DFT results

Crystal; Space group; Case; Theory; Bulk modulus B0 [GPa]
rhombohedral Cu3TaS3Te; R3m; -; GGA-PBEsol; 44
monoclinic K3SiTe3; C2/m; -; GGA-PBEsol; 16
D022 vanadium trialuminide; I4/mmm; -; PET-OMat-S (machine-learned potential); 121
tetragonal Pt2NiZn; I4/mmm; spins ferromagnetic; GGA-PBEsol; 225
tetragonal Ti2Fe2Rh2AlGa; P-4m2; -; r²SCAN; 215
trigonal ScAgSe2; P3m1; -; MACE-MPA-0 (machine-learned potential); 56
trigonal Hf4TiNbN6; P3m1; -; PET-OMat-S (machine-learned potential); 258
hexagonal W2AlC; P63/mmc; -; GGA-PBEsol; 221